- B substituting for Si at the Σ9 (221)[1-10] symmetric tilt grain boundary in diamond-cubic Si, in charge state 0, with 1.33 nm² of boundary area per solute atom: PBEsol (remark: not checked against measurements; its zero is rough, as the thin grains aren't like the bulk; a carrier is delocalized, so it depends on the cell's size) ΔE$_{seg}$ for the most stable segregation site, bulk Si substitutional reference (negative = attractive) -0.16 eV